DFT results

[HSEsol] Ga2Np (Fd-3m): net magnetization = 1.39 Bohr magnetons per atom
[OFR2] ordered ZrSe1.6Te0.4 (P3m1): calculated band gap = 0.00 eV
[r2SCAN+SOC] neptunium nitride (P63/mmc): DOS near EF (about ±0.2 eV) = 0.887 states/eV per atom, largest local magnetic moment (spin contribution) = 3.496 Bohr magnetons, highest atom-resolved orbital moment mL in absolute value = 1.400 Bohr magnetons [lab value: NpN (Fm-3m): ordered moment 1.4 μB (for Np)]
[r2SCAN+SOC] Ba4Zn6TlSiSn8 (I-42m) (remark: doubtful: it includes the strain energy of another functional's geometry): formation enthalpy = -0.40 eV atom⁻¹
[DFT (PBEsol)] Li6SrZn4 (P-6m2), on the lattice of SrMg6Zn4: calculated band gap = 0.00 eV
[evGW0@r2SCAN] Mg2SnGe2O8 (C2/m): calculated smallest valence-to-conduction band gap at the same k-point = 5.765 eV
[GFN1-xTB (tight binding)] HfPd8 (I4/mmm), +2% uniaxial strain along [001]: volume = 16.7 A^3/atom
[PET-OMat-S (machine-learned potential)] Ba2Au6SiGe (P4mm): volume = 23.7 A^3/atom
[PET-OMat-S (machine-learned potential)] BMoNb (Cmcm): bulk modulus B0 = 250 GPa
[r2SCAN meta-GGA] C3Hf2V2 (R3m): mass per unit volume = 9.840 g/cm^3, mean nearest-neighbour (NN) spacing = 2.130 Å, lattice parameter a = 3.145 Å, lattice constant c = 29.25 Å, V-site bond distance averaged over the first neighbor shell = 2.113 Å
[HSE06+BSE] hafnium tungstate (P-3m1), -1% biaxial strain in the (0001) plane: EB of the lowest-lying direct exciton = 1.324 eV, energy of the lowest optically active exciton = 3.934 eV, index of refraction at 589 nm (excitons included) = 2.022
[SCAN+rVV10] SnGe2Si5 (Pmm2): formation enthalpy = 0.09 eV atom⁻¹